CrCo5 (P4/mmm); DFT (LDA); magnetic moment 1.03 μ_B/atom
WTiSi2C4 (P3m1, No. 156); MACE-MPA-0 (machine-learned potential); lowest ω_opt(Γ) (< 0 if imaginary) 70.68 cm⁻¹
HfPdAgAl (F-43m, No. 216); DFT-PBEsol; B0 153 GPa
MoCo2 (Cmcm, No. 63), at 5 gigapascals; HISS+SOC; mean atomic volume 11.7 Å³/atom
Hf2Mn (I4/mmm, No. 139); AM05; density of states within about 0.2 eV of the Fermi energy 1.442 states/eV per atom; ⟨vF⟩ 2.433 10⁵ m/s
Rb2AuCl (Cmcm, No. 63), uniaxial strain ∥ [010]: -1.2%; PET-OMAD-S (machine-learned potential); lowest ω_opt(Γ) (< 0 if imaginary) 23.66 cm⁻¹
BaHBr2 (P2/m); DFT-PBEsol; computed band gap 4.61 eV
Cd3Hg2Se5 (I-4m2, No. 119), uniaxial strain ∥ [100]: -2%; MACE-MPA-0+D3(BJ) (machine-learned potential); strain energy Es 1.118 meV atom⁻¹; uniaxial stress (tension positive) -0.618 GPa
Sr2ScNbO6 (C2/m, No. 12), [001], [010] shear strain component = +3.6%; AM05; computed smallest direct gap 3.065 eV
ScPd2Ag (P4/mmm, No. 123); DFT-HSE06 (remark: without LO-TO splitting); maximum zone-center phonon frequency (no LO-TO splitting) 206 cm⁻¹
Fr2CsCuF6 (Fm-3m, No. 225); DFT-HSE06; mean atomic volume 21.3 Å³/atom
Li2SnO3 (Cmmm); rigid-ion Morse (force field) (remark: without LO-TO splitting); maximum zone-center phonon frequency (no LO-TO splitting) 743 cm⁻¹
AgAl3 (Pmmm, No. 47), in the unit cell of NiAl3; HSEsol; computed band gap 0.00 eV
SrAgAs (P63/mmc, No. 194); DFT-PBEsol; Voigt–Reuss–Hill shear modulus 35.33 GPa; Young's modulus E in the Hill approximation 87.65 GPa; single-crystal elastic constant C11 135.2 GPa; single-crystal elastic constant C12 50.44 GPa; single-crystal elastic constant C13 26.70 GPa; single-crystal elastic constant C33 67.64 GPa
NaHg2AlS4 (I-42m, No. 121); PET-OMat-S+D3(BJ) (machine-learned potential); mean atomic volume 23.9 Å³/atom
CsRbH2S2 (Pm), +0.75% biaxial strain in the (100) plane; DFT-HSE06; mean atomic volume 30.0 Å³/atom